Calculated properties

* HfCdGeO5 [No. 15]: r2SCAN mean electron effective mass 0.39 electron masses
* Ni6Sr3Sb4As2 [No. 71]: r2SCAN quadrupole coupling size (As) 95.8 MHz, highest NQR line (As) 49.2 MHz
* PdSc2Si2 [No. 12]: r2SCAN log moment slope with log volume 0.73, hydrostatic bulk modulus 122 GPa
* C13H13BrN2O5 [P21]: r²SCAN+rVV10 mean Bader basin volume (C) 9.0 Å³, mean Bader basin volume (H) 5.8 Å³, mean Bader basin volume (O) 15.3 Å³, mean Bader basin volume (N) 11.5 Å³, mean Bader basin volume (Br) 35.5 Å³
* Ga3AuCa [No. 107]: r2SCAN electrons per atom (filled shells, Au 5d) 9.6, band centre from the Fermi level (filled shells, Au 5d) -5.26 eV, electrons per atom (filled shells, Ga 4s) 1.2, band centre from the Fermi level (filled shells, Ga 4s) -6.47 eV, electrons per atom (filled shells, Ga 4p) 2.4, band centre from the Fermi level (filled shells, Ga 4p) -3.44 eV
* Pd3Pt4Zn2 [C2/m]: r2SCAN plasma frequency 5.44 eV, rms Fermi velocity 4.55 ×10⁵ m/s, resistivity times mean free path 8.38 ×10⁻¹⁶ Ω m², lowest plasma frequency 3.68 eV, highest plasma frequency 6.67 eV, resistivity times mean free path along best axis 5.73 ×10⁻¹⁶ Ω m²
* LaPO4 [Pnma]: HSE06 calculated band gap 6.70 eV [lab value: LaPO4 (P21/c): band gap = 8.7 eV]
* CaPd3Sb [Imma]: r2SCAN permittivity at 633 nm (ε1) -6.5, permittivity at 633 nm (ε2) 19